Computed values

With PBE0-D3(BJ) on r²SCAN+rVV10 geometries, we obtain for the reaction Si-H + HF → Si-F + H2 of one molecule with one Si-H bond in hydrogenated amorphous SiC with 42 atomic percent hydrogen (simulated as Si40C44H60) (at one 1.49 Å bond picked as typical, with the attacked Si bonded to 2 H and 2 C, and the leaving H to 1 Si) (remark: the glass is a bond-switching model) a calculated zone-center band gap of the bare supercell before adding the molecule of 4.32 eV, a calculated Γ-point electronic gap of the cell in the initial state (molecule in place, not yet reacted) of 4.32 eV, a calculated supercell bandgap at the Γ point in the transition state of 4.31 eV and a calculated supercell band gap at Γ in the product state of 4.32 eV. With PBE0-D3(BJ) on r²SCAN+rVV10 geometries, we obtain for the reaction Si-O + HF → Si-F + H-O of one molecule with one Si-O bond in BPSG with an atomic ratio B:P:Si = 3:2:14 (modeled as Si28B6P4O75) (at one 1.63 Å bond picked for a low transition state, with the attacked Si bonded to 4 O, and the leaving O to 2 Si at an angle of 126° to the bond) (remark: the glass is a bond-switching model) a calculated zone-center band gap of the bare supercell before adding the molecule of 7.73 eV, a calculated Γ-point electronic gap of the cell in the initial state (molecule in place, not yet reacted) of 7.81 eV and a calculated supercell band gap at Γ in the product state of 7.70 eV. With PBE0-D3(BJ) on r²SCAN+rVV10 geometries, we obtain for the reaction B-N + HF → B-F + H-N of one molecule with one B-N bond in Si28B24N54C8H10 model of amorphous SiBCN with 8 at.% hydrogen (at one 1.51 Å bond picked as typical, with the attacked B bonded to 2 N and 1 C, and the leaving N to 1 B and 2 Si at angles of 124° and 140° to the bond) (remark: the glass is a bond-switching model; this glass's gap and easiest reactions may be those of defects) a calculated zone-center band gap of the bare supercell before adding the molecule of 3.82 eV and a calculated Γ-point electronic gap of the cell in the initial state (molecule in place, not yet reacted) of 3.83 eV. Calculations on the reaction Si-C + H2O → Si-OH + H-C of one molecule with one Si-C bond in hydrogenated amorphous silicon carbonitride (SiCN:H) with 39% H (modelled as Si36N22C28H54) (at one 1.91 Å bond picked for a low transition state, with the attacked Si bonded to 1 N and 3 C, and the leaving C to 4 Si at angles of 99°, 102° and 108° to the bond) with PBE0-D3(BJ) on r²SCAN+rVV10 geometries (remark: the glass is a bond-switching model; the highest of 3 saddles) yield a calculated supercell bandgap at the Γ point in the transition state of 5.17 eV.